First-principles data

r2SCAN+U predicts that FrCoFeO<sub>4</sub> [F-43m, no. 216] has an energy of formation of -1.39 eV/atom.
r²SCAN predicts that V4Al [I4/mmm] has a largest atomic moment of 1.84 μB, a magnetisation of 0.00 T and a size of the spin polarisation at Fermi level of 0.0 %.